DFT results

| Formula | Space group | Functional | Result |
|---|---|---|---|
| CsGeClF2 | P21/m | r²SCAN+rVV10 | magnitude of the Ge quadrupole coupling constant 81.5 MHz; position of the highest-frequency peak in the germanium NQR spectrum 13.5 MHz; Vzz(Cl) 11.5 ×10²¹ V/m²; Cl quadrupolar asymmetry parameter ηQ 0.01; magnitude of the Cl quadrupole coupling constant 22.8 MHz; position of the highest-frequency peak in the chlorine NQR spectrum 11.4 MHz |
| Tl5PaS4 | C2/m | r²SCAN+rVV10 | formation energy from the elements -0.8 eV/atom |
| UVN2 | Pnma | r2SCAN meta-GGA | B/G 1.63; compressional wave velocity 5.88 km s⁻¹; transverse acoustic velocity 3.42 km s⁻¹; vm 3.80 km s⁻¹; Debye temperature 500 K; lower limit of lattice thermal conductivity 1.4 W/(m·K) |
| RbPu2S6 | Immm | r²SCAN+rVV10 | shortest S–S distance 2.08 Å; nearest-neighbour bond length d(Pu–S) 2.77 Å; nearest-neighbour bond length d(Rb–S) 3.39 Å |
| V6PtSn | Pm-3 | r2SCAN meta-GGA | bulk modulus B 154 GPa |
| MgAg3Al2 | P4/mmm | r2SCAN meta-GGA | nearest-neighbour bond length d(Ag–Al) 2.73 Å; nearest-neighbour bond length d(Mg–Ag) 2.87 Å |
| Sr2Ag6ZnIn | C2/m | r2SCAN meta-GGA | density of electronic states at εF 0.42 per eV per atom |
| Ra2SrIrO6 | Fm-3m | r2SCAN meta-GGA | calculated Eg 0.7 eV |
| Hf4Ni3Rh | Pmm2 | r2SCAN meta-GGA | absorption cross section per particle volume (C_abs/V) for a small sphere immersed in water, 400 to 700 nm 16 μm²/μm³; absorption cross section per particle volume (C_abs/V) for a small sphere immersed in water, 700 to 1350 nm 5.1 μm²/μm³ |
| SrCa2LaAu4 | R-3m | r2SCAN meta-GGA | Sr 4d partial density of states at the Fermi level per eV per Sr atom 0.63; Ca 3d partial density of states at the Fermi level per eV per Ca atom 0.38; La 5d partial density of states at the Fermi level per eV per La atom 1.10; La 4f partial density of states at the Fermi level per eV per La atom 0.12; Au 5d partial density of states at the Fermi level per eV per Au atom 0.057 |
| PbMn(PO4)2 | C2/m | r²SCAN+U | E_hull 0.0 meV per atom; density 5.03 g/cm3; heat of formation with spin-orbit effects included -2.177 eV/atom |
| Zr2Co3Ga4 | Fmmm | r2SCAN meta-GGA | formation energy from the elements -0.3 eV/atom |
| SrCaGa | Pnma | r2SCAN meta-GGA | net magnetization 0.3 μB/atom |
| low-temperature 2H-barium manganese trioxide | - | r2SCAN meta-GGA | TMF 554 K; paramagnetic Curie temperature θp -519 K |
| K8ZnTl10 | P4/nnc | r2SCAN meta-GGA | density of states at the Fermi level with spin-orbit coupling 0.21 per eV per atom |
| Sr2Am(PO4)2 | R-3m | r²SCAN shifted to the HSE06 gap | ordinary refractive index at 589 nm 1.85; refractive index nc at 589 nm 1.83 |